Crystal  Space group  Functional  one-third of the trace of the electron mobility tensor at 300 K [cm2/V·s]  300 K electron mobility averaged within the strain plane [cm2/V·s]  Electron mobility μe normal to the strain plane at 300 K [cm2/V·s]  Directionally averaged hole mobility at 300 K [cm2/V·s]  Average hole mobility in the strained plane at 300 K [cm2/V·s]  μp normal to the strained plane at 300 K [cm2/V·s]
zinc-blende Si0.5Ge0.5  #216  PBEsol on HSE06 bands + SOC  881.5  881.5  881.5  1291  1291  1291